Computed values

## ZnInGaO4 (R3m), V on In's site, ordered model, charge +1, 1 unpaired electron
PBEsol results
nearest-neighbor V–O distance: 1.85 Å
distance from V to each of its 2nd to 3rd closest O neighbors: 1.99 Å
distance between V and its 4th closest O neighbour: 2.01 Å
distance between V and its 5th closest O neighbour: 2.04 Å
distance between V and its 6th closest O neighbour: 2.06 Å